Crystal	Symmetry	Case	Functional	Remark	Theoretical lowest direct bandgap [eV]
cubic BaSrHf2O6	Fm-3m	-	GW (G₀W₀@PBE)	-	5.183
KAuO2	Cmcm	-	HSE06@PBE	-	3.846
Al2SeS	P-6m2	on the lattice of Ga2SeS	PBE0@PBE	-	3.582
beta-sodium borohydride	P4$_2$/nmc, No. 137	started as P42/nmc	GW (G₀W₀@PBEsol)	-	9.118
HfZrTi2O8	Pm	-0.8% biaxial strain in the (001) plane	DFT-PBE	-	3.399
orthorhombic SrPbTi$_2$O$_6$	Pmm2, No. 25	-	PBE0	-	5.001
hexagonal Ga$_3$V$_3$N$_8$	P-6, No. 174	-	DFT-PBE	doubtful: the gap is so narrow that the bands may be crossed or inverted	0.625
tetragonal ordered Cd$_{0.25}$Hg$_{0.75}$Br$_2$	P-42m, No. 111	-	DFT (LDA)	-	1.304